| Crystal | Symmetry | System | Theory | Remark | Result |
|---|---|---|---|---|---|
| reaction Mo((CH3)3CN)2(N(CH3)2)2* → Mo((CH3)3CN)2(N(CH3)2)* + N(CH3)2* on Mo/N-terminated β-Mo2N(001) | - | - | rev-vdW-DF2 | this method missed its lab check; the program warned about an electronic state | activation barrier relative to the adsorbed reactant 0.80 eV; saddle-point energy with respect to the gaseous reactant -4.65 eV |
| a-SiO₂ (4.1 OH/nm²) | - | tetrakis(dimethylamido)hafnium adsorbed on a full inhibitor layer of methanesulfonic acid (bound by MeSO3H + OH* → CH3SO3* + H2O; 3.4 per nm²), lateral cell area: 1.45 nm² | transition-state theory on HSE06-D3(BJ)//r²SCAN+rVV10 | not checked against measurements; one patch of a glass that a learned potential made; the adsorbed precursor has a lower state, perhaps behind a barrier; the slab has a lower form; with estimated vibrations | base-10 logarithm of the rate constant for desorption of the intact molecule in s⁻¹ at 150 °C 12.8 |
| surface reaction MoO₂Br₂_ads → MoOBr₂_ads + O_ads on Mo(110) with 7.1 × 10¹⁴ cm⁻² of preadsorbed CH₃ | - | simulation cell of 1.12 nm² in the surface plane | rev-vdW-DF2 | this method missed its lab check on clean surfaces' barriers | activation barrier relative to the adsorbed reactant 0.92 eV; saddle-point energy with respect to the gaseous reactant -2.16 eV; change in transition-state energy from the clean surface, with both energies relative to the gas 2.92 eV |
| amorphous sp²-BN | - | reaction B-N + HF → B-F + H-N of one molecule with one B-N bond, one representative bond, d(B–N) = 1.46 Å, forming ∠B–N–B = 121° and 129°, attacked B bound to 3 N, leaving N to 3 B | PBE0-D3(BJ) on r²SCAN+rVV10 geometries | the glass is a bond-switching model | calculated supercell bandgap at the Γ point prior to insertion of the molecule 4.21 eV; calculated supercell band gap at Γ with the unreacted molecule nearby 4.22 eV; calculated zone-center band gap of the transition-state supercell 4.19 eV; calculated cell bandgap at the Γ point after the reaction 4.21 eV |
| gaseous SbCl | - | name: antimony monochloride | r²SCAN-D4//ωB97X-D3(BJ) | not checked against measurements | vertical ionization energy 8.52 eV; adiabatic IE 8.47 eV; vertical electron affinity 1.32 eV; adiabatic EA 1.46 eV; anion VDE 1.52 eV |
| Ru at the Σ5 (210)[001] symmetric tilt grain boundary of Ir (fcc) | - | sitting substitutionally on Ir positions, solute excess counted as 3.03 solute atoms per nm² | PBEsol + Landauer transport | the same calculation in r2SCAN missed its lab check on pure metals' clean boundaries; the solute hardly binds there; the solute's site lies off the boundary plane; may not be converged | change in specific resistance relative to the clean grain boundary 0.063 fΩ m²; resistance–area product (RA) 0.511 fΩ m²; mean electron reflection probability 51.3 %; ballistic Landauer conductance per unit area 1.004 ×10¹⁵ S/m² |
| Mo vacancy–H adatom complex in freestanding monolayer 2H-MoSe₂ | - | - | r²SCAN+rVV10 with spin–orbit coupling | such values missed their lab check | ε(−1/−2) − Ev 1.74 eV; Ec − ε(−1/−2) -0.28 eV; ε(-1/-2) vs. vacuum -3.74 eV |
| gas-phase reaction [BaF2]2 → 2 BaF2 | - | - | a collision-limit estimate on CCSD(T)//PBE0-D3(BJ) | not checked against measurements | upper-bound log10 k(p→∞) at 200 °C, with k in s⁻¹ -8.5; upper-bound log10 k(p→∞) at 300 °C, with k in s⁻¹ -3.8; upper-bound log10 k(p→∞) at 400 °C, with k in s⁻¹ -0.6 |
| bulk solid phase of SrF₂ | Fm-3m | etch reaction SrF2(s) + 2 Hacac(g) → Sr(acac)2(g) + 2 HF(g) | HSE06-D3(BJ)//r²SCAN+rVV10 | only r2SCAN+rVV10 has a lab check's verdict | overall reaction energy per removed atom 3.50 eV |
| atomic oxygen adsorbed on the GaN(101̄0) surface with one OH on each topmost Ga atom and one H on each topmost N atom | - | surface concentration 1.01E14 cm-2 | r²SCAN+rVV10 | a bond of the surface opens | shortest bond from adsorbate O to surface Ga 1.82 Å; shortest bond from adsorbate O to surface N 1.43 Å |
| the gas-phase insertion Ta(CH3)3Cl2 + SiH2 → Ta(SiH2Cl)(CH3)3Cl | - | - | ωB97X-D3(BJ) | the bond is only partly broken in the product | r(Ta···Cl) in the product (cleaved bond) 2.76 Å; Mayer bond order of the broken Ta-Cl bond in the product 0.35; newly formed Ta–Si bond distance in the product 2.53 Å; Mayer bond order of the product's new tantalum–silicon bond 0.94; newly formed Si–Cl bond distance in the product 2.14 Å; Mayer bond order of the product's new silicon–chlorine bond 0.88 |
| one Sn atom on free-standing monolayer 1H-MoSe2 with one Mo vacancy | - | where it lands | r²SCAN+rVV10 | - | QTAIM charge of Sn 0.87 e; μ_Sn (Hirshfeld) 0.05 μ_B; net spin moment 2 μ_B; minimum Sn–Se separation 2.61 Å |
| freestanding (001)-oriented tetragonal HfO₂ (P42/nmc) thin film with a thickness of 6 cation layers | - | -3% biaxially strained bare slab, indexed to a 3.6 × 3.6 × 5.2 Å cell | LDA on r²SCAN+rVV10 geometries | not checked against measurements | γ_surf (mean of both faces, relative to the equally strained crystal) 1.69 J m⁻²; energy relative to the unstrained bulk monoclinic (P21/c) phase 597.6 meV per cation; energy of the bulk counterpart under the same strain above the strain-free bulk P21/c phase 178.2 meV per cation; magnitude of the vacuum-level step across the film 0.00 eV |
| wurtzite InN | P63mc | vanadium (V, which isn't a vacancy) on In's site, with chemical potentials relative to the elements of -2.51 eV for V and 0 eV for In | r²SCAN with HSE06 band edges | an unsure finite-size correction; not checked against measurements | ΔEf(q = +2) with the Fermi energy at the VBM -2.08 eV; formation energy with the Fermi level at midgap -1.40 eV |
| SOCl₂/Rh(111), clean surface | - | associative (non-dissociative) adsorption at 1.01 nm⁻² | r²SCAN+rVV10 | this method missed its lab check; at best metastable, as a reacted form is lower in r2SCAN+rVV10 | E_ads (negative for stable adsorption) -1.59 eV |
| dissociative ionization of gaseous IrOI into IrI + O⁺ + 2 e⁻ by electron impact | - | - | B2GP-PLYP-D3(BJ)//ωB97X-D3(BJ) | not checked against measurements; a ground state's spin is unsure | thermochemical threshold Eth(0 K) 18.72 eV |
| BPSG (Si₂₈B₆P₄O₇₅ model, Si:B:P = 14:3:2) | - | reaction Si-O + H2 → Si-H + H-O of one molecule with one Si-O bond, site selected as typical, Si–O distance 1.61 Å, first shell of 4 O for the attacked Si and 2 Si for the leaving O, Si–O–Si = 137° | r²SCAN+rVV10 | the glass is a bond-switching model | zero-point vibrational energy correction for the pre-reactive complex with respect to the separated molecule and glass 0.09 eV; zero-point energy correction to the transition-state energy relative to the free gas and the empty glass 0.13 eV; ZPE-corrected minus uncorrected reaction energy (both measured from the free gas and the empty glass) 0.23 eV |
| Cu | Fm-3m | solute Mn on the (100) surface, unreconstructed, with the step along [011], on the vicinal (9 -1 1) surface with terraces 11.4 Å wide, one Mn per 7.6 Å of step, with Mn in place of a top-layer Cu atom in the terrace's middle | GGA-PBEsol | - | z − z(unrelaxed terrace) 0.12 Å; nearest Mn–Cu separation 2.56 Å |
| L21 Ni₂ZnGe | - | relaxed using the r2SCAN functional | HSE | - | resistivity–mean free path product, constant-λ approximation 7.18 ×10⁻¹⁶ Ω m² |
| a-InGaZnO₄ obtained at a quenching rate of 270 K ps⁻¹ | - | O atom (bonded to 1 In, 1 Ga and 1 Zn; 3.78 Å from the defect) at interstitial H (charge -1; as a hydroxyl; nearest metals In at 2.7 Å, In at 2.8 Å, Ga at 3.2 Å, In at 3.5 Å and Zn at 3.5 Å) | HSE06 on r²SCAN geometries | such values missed their lab check; a learned potential made the glass; it may ionize in a larger cell; metals trap two of the electrons, and in HSE06 such forms are almost never as stable as charge +1 | NQCC C_Q for ¹⁷O 4.67 MHz |
| second transition state in the aqueous cleavage of the In-As bond of InCl2(H2O)-AsH2 (a cluster model of InAs) by acid hydrolysis with H3O⁺ | - | 3 further explicit waters, etchant at 1 mol/L, hydrolysis; at this point: In-As breaks | B3LYP-D4/C-PCM | the vibrations don't confirm a saddle | d(In–As) for the bond to the leaving group 3.950 Å; magnitude of the unstable-mode frequency 5 1/cm |
| gaseous Pd(PF3)3 | - | name: tris(trifluorophosphine)palladium | PBE0-D3(BJ)//ωB97X-D3(BJ) | not checked against measurements | vertical ionization energy 9.51 eV; adiabatic IE 8.30 eV; vertical electron affinity 1.06 eV; adiabatic EA 1.46 eV; anion VDE 1.86 eV |
| amorphous indium gallium zinc oxide with an atomic ratio of In:Ga:Zn = 2:1:2 | - | O atom (bonded to 1 In, 1 Ga and 1 Zn; to 2 In, 1 Ga and 1 Zn without the defect; 2.32 Å from the defect) at an O vacancy (charge 0; the missing O was bonded to 1 In and 2 Ga; nearest metals Ga at 1.2 Å, In at 1.9 Å, Ga at 2.1 Å, Ga at 3.3 Å and Zn at 3.4 Å) | r²SCAN | such values missed their lab check; a learned potential made the glass; it may ionize in a larger cell; the sign means little, as η is near 1 | NQCC C_Q for ¹⁷O -4.38 MHz; electric-field-gradient (EFG) asymmetry η 0.94 |
| silicon (111) surface with one OH bonded to every outermost atom | - | surface O atom (bonded to H and Si; level with the surface's top heavy atom; one of 9 alike) | r²SCAN ΔSCF on r²SCAN+rVV10 geometries | an idealized termination | EB(O 1s) (E_vac = 0, calibrated to one experimental line) 536.43 eV |
| [Si(C₃H₂O₄)(OH)₄]²⁻(aq) | - | trigonal bipyramidal, singlet, ligand bound by 1 carboxyl O; ligand, in any protonation state: malonate | B3LYP-D4/C-PCM with 12 explicit outer waters | a species often fell apart among outer waters | avg. d(Si–O_carboxyl) 1.960 Å; average Si–OH bond length 1.686 Å; number of hydrogen bonds donated to outer-sphere water molecules 2; number of HOH···solute hydrogen bonds from the outer waters 8 |
| gas-phase reaction ZrCl3(Me-amd) → ZrCl3 + Me-amd | - | Me-amd: N,N'-dimethylacetamidinato | ωB97M-V//PBE0-D3(BJ) | not checked against measurements; unsure, as CCSD(T) disagrees | reaction enthalpy for bond cleavage at 298 K 456.3 kJ/mol; Gibbs free energy change of the reaction at 298 K and 1 bar 406 kJ/mol; Gibbs free energy change of the reaction at 500 K and 1 bar 370 kJ/mol; Gibbs free energy change of the reaction at 700 K and 1 bar 334 kJ/mol |
| Ti₂CN | I4₁/amd, no. 141 | Mo hopping between interstitial positions, alloy with an ordered atomic arrangement | r²SCAN | - | Bader charge on Mo in the most stable configuration 0.91 e; magnetic moment of Mo in the lowest-energy state 0.0 μ_B; defect-induced volume change upon relaxation, lowest-energy state 25.1 Å³; shortest Mo–N interatomic distance in the most stable configuration 1.91 Å; shortest Mo–C interatomic distance in the most stable configuration 1.92 Å; shortest Mo–Ti interatomic distance in the most stable configuration 2.06 Å |
| gaseous BH3(NCMe) | - | name: (acetonitrile)trihydridoboron | B2GP-PLYP-D3(BJ)//ωB97X-D3(BJ) | not checked against measurements | vertical ionization energy 10.26 eV; adiabatic IE 8.80 eV; adiabatic EA 0.02 eV; anion VDE 1.33 eV |
| KTaO₃ perovskite | - | film with -1% equibiaxial strain in the (001) plane, P4mm symmetry, axes apc ≤ bpc, monodomain, cell fully clamped, 0 K | LDA | the same calculation in r2SCAN+rVV10 missed its lab check; functionals disagree on how polar it is; seems to include a switch that may be irreversible; the cell is polar, so this may be a frozen ferroelectric's response; the soft mode is very sensitive to the pseudopotentials | out-of-plane dielectric constant between fields of ±1 MV/cm 195; out-of-plane induced polarization at 1 MV/cm (stiffer sense) 10.48 μC cm⁻²; electrostatic energy density stored at 1 MV/cm in the dielectrically stiffer direction along the film normal 3.76 J/cm³ |
| amorphous indium gallium zinc oxide with an atomic ratio of In:Ga:Zn = 5:1:6 | - | H atom (neighbours Zn at 1.59 Å (which has 3 O), Zn at 1.70 Å (3 O); nearest O at 2.48 and 2.75 Å) at an O vacancy holding one H (charge 0; as H on metal; the missing O was bonded to 3 In and 1 Zn; nearest metals Zn at 1.9 Å, In at 2.5 Å, Zn at 2.6 Å, In at 2.6 Å and In at 2.8 Å) | HSE06 on r²SCAN geometries | a learned potential made the glass; the structure isn't a minimum in HSE06; it may ionize in a larger cell; this form is never the stable one in HSE06 | Ns↑ − Ns↓ in the atom's PAW sphere 0.002 electrons |
| substitutional carbon at the oxygen site in a monoclinic HfO₂(010) capacitor with two W(110) electrodes and 5.6 extra oxygen atoms per nm² | - | distance to the outermost electrode plane 1.5 Å, interface 1, neighbours: 2 Hf, 2 W, sheet density 9.4×10¹³ cm⁻² | HSE | one site in one model | Bader electron transfer from the defect to the electrode -0.44; net atomic charge of C from Bader analysis -1.66 e |
| interstitial O in a stack with an a-HfO₂ dielectric, TaN(001) top and bottom electrodes and 4.8 extra O per nm² | - | separation of 2.2 Å from the electrode's top atomic plane facing interface 1, areal concentration 8.0×10¹³ cm⁻² | r²SCAN | one site in one model | Bader electron transfer from the defect to the electrode -1.06; shortest bond length of the O atom, to Ta 1.99 Å; net atomic charge of O from Bader analysis -1.25 e |